PBE predicts that a (110)-oriented Au$_2$CuSn surface (P4mm) (10.1 Å slab) has a work function of 4.5 eV.

r²SCAN+rVV10 gives a (0001)-oriented Ru surface (4.3 Å slab) a work function of 5.1 eV. In experiments on it, the work function is 5.52 eV (single crystal, (0001) face, photoemission).

PBE gives a (110)-oriented CsCl-type AlFe surface (10.1 Å slab) a work function of 4.6 eV.

LDA predicts that the (010) surface of FeB4 (Pnnm) (10.5 Å film) (remark: doubtful) has a work function of 6.0 eV.

r2SCAN gives a (110)-oriented WMn$_2$Sn surface (Fm$\bar{3}$m) (8.6 Å slab) (remark: doubtful) a work function of 4.5 eV.

r2SCAN predicts that a slab model of the (110) surface of CaAu$_2$Cd (thickness of about 7 Å, with substitution of the outermost Ca by Ag) (remark: doubtful) has a work function of 4.4 eV.

PBE gives a (110)-oriented B2 IrAl surface (4.2 Å slab) a work function of 5.1 eV.

PBE gives a (11$\bar{2}$0)-oriented TaNbC$_2$ surface (R$\bar{3}$m) (7.9 Å slab) a work function of 3.9 eV.

PBE gives a (110)-oriented TiCo$_2$Be surface (Fm$\bar{3}$m) (3.9 Å slab) a work function of 4.3 eV.

WC predicts that a (10$\bar{1}$0)-oriented TiNbRu$_4$Al$_2$ surface (R$\bar{3}$m) (5.0 Å slab) has a work function of 4.0 eV.

vdW-DF-cx predicts that a (110)-oriented rock salt TaC surface (9.5 Å slab) has a work function of 4.0 eV. Experimentally, TaC (Fm-3m) has a work function of 3.8 eV.

PBE+D3(BJ) predicts that a sheet of ZrSeTe (P3m1) (2 layers) (remark: doubtful) has a work function of 5.0 eV.